[ωB97M-V/SMD//B3LYP-D4 with 12 explicit outer waters plus a DLPNO-CCSD(T) correction found without them] the aqueous equilibrium [Zr(OH)4(H2O)2] + C2H5NO2 ⇌ [Zr(C2H4NO2)(OH)3(H2O)] + 2 H2O, ligand, in any protonation state: acetohydroxamate (remark: not checked against measurements, and ωB97M-V/SMD's mean absolute error on binding constants is 1.8 log units): log K value for the reaction at 25 °C = 8.5